Simulation summary

ilmenite-type ZnTiO3 [R-3], +3% biaxial strain in the (0001) plane, other dimensions held by MACE-MPA-0 (machine-learned potential) -> energy relative to the unstrained cell 25.93 meV/atom, mean in-plane stress, positive in tension 12.16 GPa